Zr2C in Pnma by r2SCAN meta-GGA → reflectance (450 nm) 38 %, reflectance (550 nm) 38 %, reflectance (633 nm) 38 %, reflectance (650 nm) 39 %
C13H9NO2 in P21 by HSE06 hybrid DFT → calculated band gap 3.60 eV
C4H8B8N2 in C2/c by r2SCAN+rVV10 → shear modulus 6.1 GPa, Young's modulus 15.1 GPa, Poisson ratio 0.24, density 1.29 g/cm³, hydrostatic bulk modulus 9.6 GPa, universal anisotropy index 0.99
AgRu₄Ti₅ in P4/mmm, tetragonal by r2SCAN meta-GGA → resistivity times mean free path along worst axis 32.7 ×10⁻¹⁶ Ω m²